{"formula": "(0001) face of bare titanium", "case": "ordered monolayer of the phosphonic acid C8H19O3P (R-PO(OH)2 → RPO3H* + ½ H2, R = octyl), 3.37 molecules/nm², 1 per cell", "xc": "r2SCAN+rVV10 on rev-vdW-DF2 geometries", "remark": "this kind of calculation missed its lab check; r2SCAN+rVV10's magnetism here may be an artefact; such changes were mostly too negative; a packing that reacted further is lower, so the layer may not last; without spin, though the layer may be magnetic", "coating-induced work function change [eV]": -2.11}
{"formula": "galena (lead sulphide)", "sg": "Fm-3m", "case": "Pt_{Pb} defect", "xc": "r2SCAN+rVV10 with HSE06 band edges", "remark": "this method missed its lab check on levels", "ZPL energy for electron capture by the +2 charge state [eV]": 0.55, "lattice relaxation energy for electron capture by the +2 charge state [eV]": 0.43, "mean energy of the phonons coupled to electron capture by a center of charge +2 [meV]": 15, "lower bound on the electron–phonon coupling strength (Huang–Rhys S) for electron capture at defect charge +2": 28.6, "classical nonradiative multiphonon (NMP) barrier for electron capture in charge state +2 [eV]": 0.01}
{"formula": "amorphous ternary oxide containing indium and gallium in a mole ratio of 1 to 1", "case": "Ga atom (bonded to 4 O; 3.00 Å from the defect) at interstitial H (charge +1; as a hydroxyl; nearest metals Ga at 2.4 Å, Ga at 2.4 Å, In at 2.8 Å, In at 2.9 Å and Ga at 3.0 Å)", "xc": "HSE06 on r2SCAN geometries", "remark": "such values missed their lab check; a learned potential made the glass; includes a lasting rearrangement of the glass", "⁷¹Ga C_Q [MHz]": 18.8}
{"formula": "single Au adatom on Ag(111) with both in-plane lattice constants reduced by 3%", "xc": "transition-state theory on RPBE with r2SCAN+rVV10's prefactor", "remark": "not checked against measurements; only a scale, as the barrier is under 3 kT", "surface-diffusion hop rate per path, lowest-barrier direction, 25 °C [s⁻¹]": 1.2e+11, "surface-diffusion hop rate per path, lowest-barrier direction, 100 °C [s⁻¹]": 1.8e+11, "surface-diffusion hop rate per path, lowest-barrier direction, 250 °C [s⁻¹]": 3.1e+11, "surface-diffusion hop rate per path, lowest-barrier direction, 400 °C [s⁻¹]": 4.1e+11}
{"formula": "near-interface Ge dangling bond with two Si and one Ge back-bonds at SiO2 on strain-relaxed Si0.5Ge0.5(001)", "case": "1.4 Å into the Si0.5Ge0.5 from interface 1, total charge 0, reaction: Ge-H + H2O → Ge-OH + H2", "xc": "HISS", "remark": "one path at one site in one model; not checked against measurements", "activation barrier in the forward direction [eV]": 1.91, "backward barrier [eV]": 1.37, "ΔE = E_final − E_initial [eV]": 0.54}
{"formula": "orthorhombic Hf0.5Zr0.5O2(100) on amorphous SiO2", "case": "Zr atom (bonded to 6 O at 2.03 to 2.29 Å and 1 H at 2.15 Å; bonded to the added H; 1.1 Å into the orthorhombic Hf0.5Zr0.5O2 from the interface) at interstitial H (charge -1; 0.4 Å into the amorphous SiO2 from the interface) in a stack", "xc": "HSE06 ΔSCF", "remark": "atoms' shifts narrowly missed their lab check; one small model of the interface; the alloy is an ordered stand-in", "Zr 3d chemical shift relative to the same atom in the absence of the defect [eV]": -0.44}
{"formula": "rhodium silicide", "sg": "Pnma", "case": "Cr diffusing by the vacancy mechanism, Rh-substitutional, in a pair with V_Rh, axes chosen so that c > a > b", "xc": "PBEsol on r2SCAN geometries", "remark": "not checked against measurements", "impurity–vacancy binding energy (positive if attractive) [eV]": 0.13}
{"formula": "V_O near the a-Al2O3/a-SiO2 interface", "case": "1.2 Å into the a-Al2O3 from interface 1", "xc": "HSE06", "remark": "one site in one model; shallow levels aren't counted; the defect moves or rebonds away from this site; includes a wider rearrangement of the stack; a lower structure may be missing", "most stable charge state when EF lies at the CBM of a-Al2O3 [e]": -2}
{"formula": "vacuum-separated HfO2 (112) slab containing 8 cation planes and constructed from the tetragonal structure (space group P42/nmc)", "case": "Miller indices referred to a 3.6 × 3.6 × 5.2 Å cell, 3 HCl adsorbed per 36 Å² surface cell on each side", "xc": "r2SCAN+rVV10", "remark": "not checked against measurements; it may have no barrier to the lower form; sensitive to the arrangement of H; only metastable", "cation Bader charge averaged over cation layer 1 (layer 1 at the face with the higher vacuum level) [e]": 2.63, "cation Bader charge averaged over cation layer 2 (layer 1 at the face with the higher vacuum level) [e]": 2.64, "cation Bader charge averaged over cation layer 3 (layer 1 at the face with the higher vacuum level) [e]": 2.70, "cation Bader charge averaged over cation layer 4 (layer 1 at the face with the higher vacuum level) [e]": 2.66, "cation Bader charge averaged over cation layer 5 (layer 1 at the face with the higher vacuum level) [e]": 2.68, "cation Bader charge averaged over cation layer 6 (layer 1 at the face with the higher vacuum level) [e]": 2.66}
{"formula": "beta-silicon nitride", "case": "Mg_{Si}-Si_{N} associate, charge -2, spin 1/2, on the N site with 3 Si at a mean 1.74 Å, about Cs symmetry, nucleus: Mg with 4 N at 1.89 to 2.29 Å and 1 Si at 2.46 Å, part of the defect, 2.46 Å from the atom with the most spin", "xc": "HSE06", "remark": "the isotropic part lacks core polarization", "isotropic part of the ²⁵Mg hyperfine tensor [MHz]": -8.61, "b(²⁵Mg) = (A∥ − a)/2 [MHz]": -2.54}
{"formula": "one B atom on free-standing 1H-MoS2 monolayer doped with one O on an upper-face S site", "case": "resting site of an atom coming from above", "xc": "r2SCAN+rVV10", "highest harmonic wavenumber of the guest with the sheet frozen [cm^-1]": 1067}
{"formula": "reaction AlH(CH3)2* → Al(CH3)2* + H* on Al-terminated RuAl(100) precovered with 3.1 (Cp) per nm²", "case": "lateral cell area: 1.61 nm²", "xc": "rev-vdW-DF2", "remark": "this method missed its lab check on clean surfaces' barriers; any barrier to entering the layer is left out", "TS energy vs. gas-phase reactant [eV]": -0.07}
{"formula": "the reaction MoO2I2* → MoOI2* + O* on Mo(110) precovered with 14.3 Al per nm²", "case": "1.12 nm² cell", "xc": "RPBE//rev-vdW-DF2", "remark": "it may split as it lands", "activation energy from the adsorbed reactant [eV]": 0.42}
{"formula": "amorphous In-Ga oxide (In:Ga = 1:2)", "case": "O atom (bonded to 2 In and 1 Ga; 3.76 Å from the defect) (the lower in coupling of 2 such) at interstitial H (charge +1; as a hydroxyl; nearest metals Ga at 2.2 Å, Ga at 2.4 Å, Ga at 2.5 Å, In at 2.9 Å and Ga at 3.3 Å)", "xc": "LAK on r2SCAN geometries", "remark": "such values missed their lab check; a learned potential made the glass", "nuclear quadrupole coupling constant C_Q of ¹⁷O [MHz]": 4.43}
{"formula": "S replacing a dangling-bond N atom whose three back-bonds go to Ga, near the Al2SiO5/GaN(0001) interface", "case": "1.2 Å into the GaN from its (000-1) nitrogen-face interface with Al2SiO5 (interface 2)", "xc": "r2SCAN", "remark": "one site in one model; shallow levels aren't counted", "q (E_VBM ≤ EF ≤ E_CBM, GaN) [e]": 0.00}
{"formula": "H-covered GaN(000-1) surface", "case": "neutral S atom on N's site, 0.75 ML H coverage, 1.05 nm² surface cell", "xc": "rev-vdW-DF2//r2SCAN+rVV10", "remark": "r2SCAN+rVV10 missed its lab check; includes a rearrangement of the surface; its electronic state is in doubt; other bonds change too; the polar slab has an unscreened field", "segregation energy from the fifth atomic layer to a covered top-layer site (negative if favourable) [eV]": -1.61}
{"formula": "Si2H6* → SiH3SiH2* + H* on Co/Si-terminated CoSi(100) with 3.2 Me-amd per nm²", "case": "1.56 nm² cell, Me-amd: N,N'-dimethylacetamidinate", "xc": "harmonic transition-state theory on RPBE//rev-vdW-DF2", "remark": "the layer rearranges into a lower form than its reference; the layer has a lower arrangement that the search missed", "log10(k_rev/s⁻¹) at 300 °C, per site at unit coverages": 7.6}
{"formula": "reaction Ru(acac)2(CO)2* → Ru(CH3C(O)CHC(CH2)O)(acac)(CO)2* + H* on Ru(10-15) precovered with 1.2 acac per nm²", "case": "1.69 nm² cell, acac: acetylacetonate", "xc": "harmonic transition-state theory on optB88-vdW//rev-vdW-DF2", "remark": "the same calculation in rev-vdW-DF2 missed its lab check on clean surfaces' barriers; any barrier to entering the layer is left out; may be too fast, as any rise to the separated fragments isn't counted", "base-10 logarithm of the reaction probability per incident gas molecule at 300 °C, if not blocked by the layer": 0.0}
{"formula": "perovskite-type SrZrO3 co-doped on the Zr sublattice with 1 Zn and 2 Ta per 8 formula units", "case": "energetically most favorable arrangement found, stress-free cell (P-1)", "xc": "r2SCAN+rVV10", "remark": "not checked against measurements", "O character of the VBM": 0.72, "Zn character of the VBM": 0.24, "normalised weight w_Zr at the conduction band edge": 0.46, "normalised weight w_Ta at the conduction band edge": 0.42, "normalised weight w_O at the conduction band edge": 0.07, "normalised weight w_Sr at the conduction band edge": 0.05}
{"formula": "gallium(III) arsenide", "case": "Ga_{As}-N_{As} associate, charge 0, Cs symmetry, local vibrational mode: the 3rd highest of 3", "xc": "r2SCAN", "remark": "the ground state's spin is unsure; a nearby empty level may soften the modes too much; another spin is lower in r2SCAN", "isotopic shift in harmonic frequency on replacing the defect's ¹⁴N with ¹⁵N [cm^-1]": -14.3}
{"formula": "amorphous SiO2 with 2.1 OSiMe3 and 2.1 OH per nm²", "case": "etch step (*O)3Si(OSi(CH3)3) + HF(g) + H2O(g) → (*O)2SiF(OSi(CH3)3) + *OH + H2O(g) (HF breaking the Si-O back bond, with H2O as the proton's relay), at the Si that starts bonded to O at 1.59, O at 1.61, O at 1.65 and O at 1.65 Å, whose 1.61 Å bond breaks, 1.45 nm² cell", "xc": "r2SCAN+rVV10", "remark": "one patch of a glass that a learned potential made; one site of one small amorphous model; the saddle covers only part of the step", "calculated band gap of the thin slab at the transition state, including surface states [eV]": 5.56}
{"formula": "CH2CH(CH2)O + O → CH2CH(CH)O + OH reaction with all species adsorbed on Ir(100)", "xc": "r2SCAN+rVV10//rev-vdW-DF2", "remark": "the same calculation in rev-vdW-DF2 missed its lab check", "transition-state energy relative to the separately adsorbed reactants [eV]": 1.03}
{"formula": "aluminum nitride", "sg": "P6_3mc", "case": "cleavage along a (10-10) plane doped with Si at Al sites, wurtzite phase, Si areal density 1.62 nm⁻², i.e. 1 per 4 in-plane primitive cells, no net charge, cleavage between atomic layers separated by 1.79 Å, mixed Al/N termination on each side", "xc": "r2SCAN+rVV10 on r2SCAN geometries", "remark": "not checked against measurements; may depend on the slab's thickness", "E_seg per Si atom (bulk → relaxed cleavage surface, negative values weaken cohesion) [eV]": -2.81, "change in relaxed work of separation ΔW_sep/W_sep,0 relative to the pure crystal [%]": -13.9, "relaxed work of separation W_sep (both surfaces combined) [J/m²]": 4.51}
{"formula": "bare Ge(100) slab with p(2×2) dimer buckling", "case": "C atom (in C6H18N3Zr; bonded to 3 H and N; C-N 1.45 Å; one of 5 alike) of the adsorbed product of the step Zr(NMe2)4 → Zr(NMe2)3* + NMe2*, adsorbed at an areal density of 0.78/nm²", "xc": "r2SCAN ΔSCF on r2SCAN+rVV10 geometries", "remark": "not checked against measurements; the product may have lower forms", "core-electron binding-energy shift, C 1s, relative to C bonded to 3 H and N in Zr(NMe2)4 gas, averaged over 8 such sites [eV]": 0.28, "initial-state part of the C 1s shift (relative to C bonded to 3 H and N in gaseous Zr(NMe2)4, a mean over 8 such atoms) [eV]": 1.45, "screening part of the C 1s XPS binding-energy shift relative to C bonded to 3 H and one N in gas-phase TDMAZ, averaged over 8 such atoms [eV]": -1.17}
{"formula": "clean (100) facet of TiC", "case": "ordered monolayer of the thiol C12H26S (R-SH → RS* + ½ H2, R = dodecyl), 4.29 molecules/nm², 2 per cell", "xc": "BEEF-vdW on rev-vdW-DF2 geometries", "remark": "not checked against measurements", "grafting energy per molecule from the vapour onto the ungrafted surface (favourable when negative) [eV]": -0.92, "Φ_bare [eV]": 4.65}
{"formula": "manganese interstitial in amorphous HfSiO4", "case": "charge: 0, configurational average over supercells", "xc": "r2SCAN", "remark": "a learned potential made the glass", "Bader charge of Mn in the initial-state minimum before the hop [e]": 1.45, "M_tot (initial state of migration) [Bohr magnetons]": 5, "dNN(Mn) in the initial state of migration [Å]": 2.11, "distortion energy of the amorphous matrix in the initial state of migration [eV]": 6.95}
{"formula": "monoclinic gallia", "case": "S_{O}-V_{Ga} associate, charge 0, spin 1/2, on the Ga site with 4 O at a mean 1.84 Å and the O site with 3 Ga at a mean 1.87 Å, about C1 symmetry, nucleus: Ga with 3 O at 1.83 to 1.87 Å and 1 S at 2.30 Å, 2.3 Å from the atom with the most spin", "xc": "DD-PBE0 on HSE06 geometries", "remark": "a lower, rearranged state exists; the isotropic part lacks core polarization", "isotropic hf interaction constant a of ⁶⁹Ga [MHz]": -69.8, "anisotropic part (A∥ − a_iso)/2 of the ⁶⁹Ga hyperfine interaction [MHz]": 3.07}
{"formula": "gaseous GaCl(NEtMe)", "case": "name: chloro(ethylmethylamido)gallium", "xc": "binary-encounter-Bethe (BEB) theory on Hartree-Fock orbitals with an ωB97M-V threshold", "remark": "this method missed its lab check", "peak electron-impact total ionization cross section (TICS) [Å²]": 16.1}
{"formula": "3-atom Fe cluster on a free-standing MoS2 monolayer with 1/16 of the top-layer S atoms removed", "case": "most favorable adsorption geometry found, cluster unreacted with the surface", "xc": "r2SCAN+rVV10", "remark": "this method missed its lab check; each separated part has a vacancy of its own; rests on an intact structure that is metastable against reacting with the surface", "cluster binding energy per atom vs. separated adatoms on the surface (positive = bound) [eV]": -0.42, "energy to remove one atom from the cluster as an isolated adatom [eV]": -0.17}
{"formula": "hafnium interstitial in amorphous Ta50N32O18", "case": "initially placed in the largest voids and relaxed, averaged over sites", "xc": "r2SCAN", "remark": "not checked against measurements; a learned potential made the glass", "heat of solution relative to bulk Hf [eV]": -1.25}
{"formula": "gas-phase ligand exchange between WH3Cl3 and BH3 to form WH4Cl2 and BH2Cl", "xc": "collision-limit rate theory on PBE0-D3(BJ)//ωB97X-D3(BJ)", "remark": "not checked against measurements; no saddle was found, and the real rate may be far lower; the path was sought to a higher form of the product, so it may be slower", "common logarithm of an upper bound on the second-order rate coefficient in cm³ molecule⁻¹ s⁻¹ at 100 °C in the infinite-pressure limit": -9.5, "common logarithm of an upper bound on the second-order rate coefficient in cm³ molecule⁻¹ s⁻¹ at 200 °C in the infinite-pressure limit": -9.3, "common logarithm of an upper bound on the second-order rate coefficient in cm³ molecule⁻¹ s⁻¹ at 300 °C in the infinite-pressure limit": -9.3, "common logarithm of an upper bound on the second-order rate coefficient in cm³ molecule⁻¹ s⁻¹ at 400 °C in the infinite-pressure limit": -9.2}
{"formula": "(111) face of bare platinum", "case": "ordered monolayer of the carboxylic acid C12H24O2 (R-COOH → RCOO* + ½ H2, R = undecyl), 3.75 molecules/nm², 1 per cell", "xc": "rev-vdW-DF2", "number of tail bonds in the gauche conformation [per cell]": 0, "mean number of adsorbate–substrate bonds [per molecule]": 2, "average length of the bonds between the molecule's oxygen and surface platinum [Å]": 2.12}